hcp technetium [P6$_3$/mmc], (20-21) surface plane | DFT (r2SCAN) | surface energy: 2.94 J/m²
TlMgLu [P-62m], (20-21) surface plane | DFT (r2SCAN) | surface energy: 1.11 J/m²
CoTa$_4$As [I422], (101) surface plane, non-spin-polarized | DFT (r2SCAN) | surface energy: 2.71 J/m²
beta-HgS [F-43m], (100) surface, another cut | DFT (PBE) | surface energy: 1.08 J/m²